First-principles data

rhombohedral Cl3GaSr (R3c) (wavelength: 1550) was studied in at 1550 nm, r²SCAN carried to HSE06's gap by Miller's rule, where its maximum phase-matched effective nonlinear coefficient at 1550 nm equals 0.48 pm/V, its d_eff²/n³ for phase-matched SHG at 1550 nm equals 0.04 pm²/V², its powder d_eff (λ = 1550 nm) equals 0.43 pm/V and its maximum SHG coefficient d for all-parallel polarizations at 1550 nm equals 0.59 pm/V.

Within at 1550 nm, r²SCAN carried to HSE06's gap by Miller's rule, LiNbO3-type ZnTiO3 (R3c) (wavelength: 1550) is found to have a maximum phase-matched effective nonlinear coefficient at 1550 nm of 0.19 pm/V, a d_eff²/n³ for phase-matched SHG at 1550 nm of 0.00 pm²/V², a powder d_eff (λ = 1550 nm) of 7.03 pm/V and a maximum SHG coefficient d for all-parallel polarizations at 1550 nm of 16.45 pm/V.